The reaction Mg-O + HF → Mg-F + H-O of one molecule with one Mg-O bond in CaMgSi2O6 glass (at one 2 Å bond picked for a low transition state, with the attacked Mg bonded to 5 O, and the leaving O to 1 Si, 2 Mg and 1 Ca at angles of 93°, 113° and 118° to the bond) was studied in r2SCAN on r2SCAN+rVV10 geometries (remark: the same calculation in r2SCAN+rVV10 missed its lab check on reaction energies; a learned potential made the glass; other bonds change too; the search is unsure in glasses with a metal; the molecule splits at another bond first; the attacked bond doesn't fully break), where its ΔE_rxn (vs. free molecule + empty glass, negative = favourable) equals -1.36 eV. an O dangling bond (backed by one Si) with added CH3 near the interface of SiO2 on the polar faces of 4H-SiC (3.3 Å into the amorphous SiO2 from interface 1, the Si face, (0001), of 4H-SiC against SiO2) was studied in TASK (remark: one site in one model; a lower structure may be missing; the same calculation in HSE06 missed its lab check), where its ε(+2/0) − E_VBM, 4H-SiC equals 0.26 eV. Within harmonic transition-state theory on optB88-vdW//rev-vdW-DF2, the reaction Al(N(CH3)2)2(acac)* → Al(N(CH3)2)(acac)* + N(CH3)2* on Al-terminated Ni2Al3(10-11) (acac: acetylacetonate) (remark: the same calculation in rev-vdW-DF2 missed its lab check on barriers) is found to have a lg(k_fwd/s⁻¹) at 200 °C of 8.2, a lg(k_fwd/s⁻¹) at 300 °C of 9.1, a lg(k_fwd/s⁻¹) at 400 °C of 9.8, a log10 of the reverse reaction rate per site in s⁻¹ at unit coverages and 300 °C of 8.2 and a log10 of the reaction probability per incident gas molecule at 300 °C of 0.0. Within r2SCAN ΔSCF on r2SCAN+rVV10 geometries, a C atom (in C8H10O2Ru; bonded to 3 C and Ru; one of 2 alike) of the adsorbed product of the step Ru(dmbd)(CO)3 → Ru(dmbd)(CO)2* + CO* (dmbd = 2,3-dimethylbutadiene) on Pt(111)-(2×2) with 0.25 ML of O in fcc sites (coverage 0.94 per nm²) (remark: not checked against measurements; the program warned about the relaxation's electronic state; the product may have lower forms) is found to have a core-level C 1s binding-energy shift (relative to C bonded to 3 C and Ru in gaseous Ru(dmbd)(CO)3, after adding the adsorbate-free surface's work function) of -0.45 eV, an initial-state part of the C 1s shift (relative to C bonded to 3 C and Ru in gaseous Ru(dmbd)(CO)3, after adding the adsorbate-free surface's work function) of 1.49 eV and a final-state (screening) part of the C 1s shift (relative to C bonded to 3 C and Ru in gaseous Ru(dmbd)(CO)3, after adding the adsorbate-free surface's work function) of -1.94 eV. Within HISS, Be substituting for Al (Be_Al) in alpha-alumina (net spin 2 μB at charge +1 and 1 μB at charge 0) (remark: such values missed their lab check) is found to have a lattice relaxation energy in charge state +1, starting from the relaxed structure of charge state 0 of 1.50 eV, a S (q = +1, from the q = 0 geometry) of 22, an effective harmonic phonon energy of the q = +1 potential energy curve in the +1/0 configuration coordinate diagram of 62 meV, a lattice relaxation energy in charge state 0, starting from the relaxed structure of charge state +1 of 1.62 eV, a S (q = 0, from the q = +1 geometry) of 22 and an effective harmonic phonon energy of the q = 0 potential energy curve in the +1/0 configuration coordinate diagram of 66 meV. Within DFT-PBEsol, the band of the O-H stretch of OH bonded to Si (one mode per cell) at the reacting site before the step O-SiMe3* + MgCp2 → O-Mg(C5H5)* + Si(C5H5)Me3 (earlier: SiMe3(NMe2) binds at O-H and loses NMe2 as HNMe2) on (101)-oriented alpha-cristobalite SiO2 with 4.9 Q3 Si-OH surface sites per nm² (1.6 nm² cell) (remark: not checked against measurements; rough, from few k-points) is found to have an IIR per cell (in-plane, x + y) of 250 km/mol. The Si-C pair (Si_Hf–C_O) in hafnium oxide (Pca2_1) (charge +1, spin 1/2, on the O site with 4 Hf at a mean 2.18 Å, about C1 symmetry, nucleus: Si with 3 O at 1.66 to 1.68 Å and 1 C at 1.85 Å, part of the defect, 1.85 Å from the atom with the most spin) was studied in r2SCAN on HSE06 geometries (remark: the electron may be partly the host's own), where its N↑ − N↓ in the atom's Voronoi cell equals 0.019 electrons. a Pca2_1 ZrO2 (010) slab in vacuum (6 cation layers) (polar axis c, 2×1 cell, bare, doped with 2 Gd for Zr and 1 O vacancy per 54 Å² cell, dopants in the middle layers) was studied in PBEsol on r2SCAN+rVV10 geometries (remark: not checked against measurements; the doped film is only metastable; includes a rearrangement of a face), where its energy to dissolve cubic bixbyite Gd2O3 in the host and precipitate monoclinic ZrO2 equals -0.236 eV per Gd and its magnitude of the doping-induced change in the vacuum-level step equals 0.07 eV. A Si atom (bonded to 3 Si at 2.35 to 2.40 Å; 2.1 Å from the defect's centre; 7.6 Å into the Si from the other interface) at a Si vacancy (charge -1; spin moment 1 μB; 7.5 Å into the Si from the interface) in a stack of coherent Si0.75Ge0.25/Si(001) heterostructure with Si0.75Ge0.25 strained to the substrate was studied in PBEsol ΔSCF on HSE06 geometries (remark: atoms' shifts narrowly missed their lab check; one small model of the interface; the frozen core made Si's shifts 12% too large in test molecules; includes this model's interface dipole), where its initial-state (IS) core-level shift ΔEIS of Si 2p, with the mean binding energy inside the defect-free Si0.75Ge0.25 taken as zero equals -0.43 eV. A Cl atom (bonded to Ta; accepting 2 H bonds from O; one of 3 alike) of intact adsorbed TaCl5 on hydroxylated monoclinic ZrO2(-111), with 4.5 bridging OH per nm² (coverage 0.75 per nm²) was studied in r2SCAN+rVV10 (remark: a bond of the surface opens), where its Cl-Ta bond distance equals 2.39 Å, its minimum H···A hydrogen-bond distance with this atom as acceptor A and O as donor equals 2.16 Å and its height along the surface normal, measured from the adsorbate-free slab's topmost heavy atom equals 2.3 Å. Within r2SCAN+rVV10//rev-vdW-DF2, the reaction Ni(acac)2* → Ni(CH3C(O)CHC(CH2)O)(acac)* + H* on Ni/Si-terminated NiSi(111) precovered with 5.2 Cl per nm² (1.54 nm² cell, acac: acetylacetonate) (remark: the same calculation in rev-vdW-DF2 missed its lab check on clean surfaces' barriers; the layer rearranges into a higher form than its reference, and a lower one may exist; the search may have missed a lower arrangement of the layer; any barrier to entering the layer is left out) is found to have a transition-state energy relative to the gas-phase reactant of -0.19 eV. an SnS-type monolayer of Si2SeTe (Si and Se above, Si and Te below) (in a form with no polar shift, on the polar form's lattice) was studied in DFT-r2SCAN (remark: not checked against measurements; the gap closes away from the polar form, so it's sensitive to the k-mesh), where its energy relative to the polar phase equals 837.11 meV per 4-atom cell. gaseous NbF5(SMe2) (name: (dimethyl sulfide)pentafluoroniobium) was studied in ωB97X-D3(BJ), where its stockholder (Hirshfeld) charge on Nb equals 0.99 e, its least positive fluorine partial atomic charge (Hirshfeld) equals -0.27 e, its most positive F net atomic charge by Hirshfeld partitioning equals -0.23 e and its Hirshfeld charge on the dimethyl sulfide ligand equals 0.27 e. Within rev-vdW-DF2, the band of the symmetric Ru-O stretch of O bonded to C and three Ru (mixed with the motion of the slab's own bonds; skeletal bend at Ru bonded to O and 9 Ru; one mode per cell) at the reacting site before the step OMe* → H2C=O* + H* (earlier: OMe is adsorbed alone) on bare ruthenium (0001) substrate (1.0 nm² cell) (remark: not checked against measurements) is found to have an IR band intensity per simulation cell (electric field along the surface normal) of 0.5 km/mol. A freestanding 0.66 nm (001) film of Al3 Hf1 (I4/mmm) (D022 structure, 3 atomic layers, both faces Al-terminated) was studied in PBEsol on rescaled r2SCAN geometries, where its g(EF), electronic density of states per atom at the Fermi level equals 0.519 states/(eV atom). a normal Si-O bond near the interface of (001) monoclinic HfO2 on amorphous SiO2 (0.6 Å into the amorphous SiO2 from interface 2, total charge 0, reaction: Si-O + H2 → Si-H + H-O) was studied in DFT-HSE06 (remark: one path at one site in one model; the bonds that change differ from those named; not checked against measurements), where its ETS − EIS equals 3.01 eV, its backward barrier equals 0.98 eV and its total-energy change from initial to final state equals 2.03 eV.